DFT results

SCAN run on Ag3Na9O16Sb4 [P2] (remark: doubtful: it includes the strain energy of another functional's geometry) finished: energy of mixing ΔE_mix (reference states: Ag3SbO4 and Na3SbO4, both in space group P4122) = 10.05 meV atom⁻¹